Calculated properties

Crystal  System  Theory  E_vac − E_VBM [eV]
(010) orthorhombic ruthenium sesquisilicide surface  Ru-terminated, with 2 Si and Ru beneath, from the bulk band edges  DFT-HSE06  4.9